DFT results

Within HSE06, SrCaMo2O8 (I-4) (remark: doubtful: it includes the strain energy of another functional's geometry) is found to have a ΔE_mix vs. I41/a CaMoO4 and I41/a SrMoO4 of 7.399 meV per atom.